Computed values

Compound; Space group; Functional; Result
ZrBr₂; P6₃/mmc, no. 194; HSE06; calculated direct band gap 1.86 eV
CuMg4V3O12; I-42d; HSE06; "calculated direct band gap 2.88 eV; ρ_calc 3.76 g/cm^3; decomposition energy ΔE_d (compound minus competing phases) 28 meV atom⁻¹"
β-HfSrS₃; -; HSE06; calculated direct band gap 2.31 eV
AlSCl; P2₁3, no. 198; r2SCAN; calculated direct band gap 4.73 eV
Sc2SnS4; Fd-3m; HSE06; "calculated direct band gap 1.66 eV; ρ_calc 3.30 g/cm^3; decomposition energy ΔE_d (compound minus competing phases) 87 meV atom⁻¹"
Rb₃As₉P₂; Pbcn, no. 60; r2SCAN+rVV10; calculated direct band gap 1.58 eV
PtSiS3; C2/m; HSE06; calculated direct band gap 2.84 eV
TiGeO₄; I4₁md, no. 109; HSE06; "calculated direct band gap 3.20 eV; calculated energy gap including spin-orbit interaction 3.20 eV; ρ_calc 5.21 g/cm^3; decomposition energy ΔE_d (compound minus competing phases) 58 meV atom⁻¹"